Within r2SCAN, P_Ge on the film side of the a-Ti0.50(Si,Ge)0.50/Si0.5Ge0.5 interface (site 2, coordinated by 3 Ti and 3 Si, sample 17) is found to have a volume added by the dopant of 0.838 Å³, an energy left once the dopant is taken out of -1e-05 eV and a volume change left once the dopant is taken out, in size of 0.089 Å³.
Within r2SCAN, sample 2 of the contact of amorphous Ti0.33Si0.67 on silicon with Si replaced by Al at plane 3, site 4 (4 Si neighbours) is found to have a volume added by the dopant of -1.05 Å³, an energy left once the dopant is taken out of 0.00014 eV and a volume change left once the dopant is taken out, in size of 0.43 Å³.